Calculated properties

1. Ag7Cu (C2/m): SevenNet-0 (machine-learned potential) incompressibility 93 GPa
2. Cd2Hg2Se3Te (P3m1): PET-MAD-S 1.6 (machine-learned potential) incompressibility 44 GPa
3. Al$_{5}$Sb$_{3}$Te$_{3}$ (Pmm2): PET-OMat-S+D3(BJ) (machine-learned potential) incompressibility 39 GPa
4. PbTe$_{2}$ (Pa-3): DFT (r2SCAN) incompressibility 33 GPa
5. CoNi$_{3}$Ag$_{2}$ (P3m1): EAM (force field) incompressibility 123 GPa
6. Ti2CrIr2NiGa2 (P-4m2): DFT (LDA) incompressibility 232 GPa
7. MgSnSeTe (P3m1): rVV10 incompressibility 26 GPa
8. ordered Cs$_{0.5}$K$_{2.5}$As (P3m1): DFT (r2SCAN) incompressibility 14 GPa
9. ScAg$_{5}$As (P4/mmm): hybrid DFT (HSE06) incompressibility 78 GPa
10. BaAuZn$_{2}$Pb (I4mm), using the BaAuZn$_{2}$Ge cell parameters: MACE-MPA-0 (machine-learned potential) incompressibility 91 GPa
11. Ni$_{2}$AuAl (P4/mmm): DFT-PBEsol incompressibility 185 GPa
12. Ti4CdSiC2 (P-6m2), with the lattice vectors of Ti4InSiC2: DFT (r2SCAN) incompressibility 144 GPa
13. ZrMoCN (P3m1): PET-OMat-S (machine-learned potential) incompressibility 258 GPa
14. LiCd$_{2}$GaSe$_{4}$ (I-4): DFT (LDA) incompressibility 50 GPa
15. V$_{2}$PdAuS$_{4}$ (P-31m): PET-MAD-S 1.6 (machine-learned potential) incompressibility 116 GPa
16. MoRh$_{5}$ (Cmmm): DFT (r2SCAN) incompressibility 283 GPa
17. Li$_{2}$CdSiS$_{3}$Te (Cm): PET-MAD-S 1.6 (machine-learned potential) incompressibility 40 GPa
18. CoAu$_{2}$Sn$_{4}$ (C2/m): MACE-MPA-0 (machine-learned potential) incompressibility 74 GPa
19. Ca$_{2}$Ir$_{2}$Pb (Immm): PET-OMAD-S (machine-learned potential) incompressibility 81 GPa
20. Na$_{4}$IrS$_{4}$ (C2/m): DFT-PBEsol (remark: not the ground state) incompressibility 26 GPa
21. La2YIn3Se6 (C2/m): DFT (r2SCAN) incompressibility 38 GPa
22. Mo$_{2}$CrRhN (P4/mmm): MACE-MPA-0 (machine-learned potential) incompressibility 254 GPa
23. monoclinic NaHO: hybrid DFT (HSE06) incompressibility 20 GPa
24. Ti6CoZn (I4/mmm): PET-OMat-S (machine-learned potential) incompressibility 116 GPa